Computed values

Formula  System  Theory  Mean internuclear distance r of the bonds taking part in the stretch [angstrom]
(101) surface of α-cristobalite SiO2 with 4.9 Q³ silanols/nm²  band of the Si-O stretch of OH bonded to Si (mixed with the bend of OH bonded to Si; motion of the slab's own bonds; 8 modes per cell) at the reacting site before the step O-H* + SiPh(OMe)3 → O-SiPh(OMe)2* + MeOH, slab model with a cell area of 1.6 nm²  rev-vdW-DF2  1.644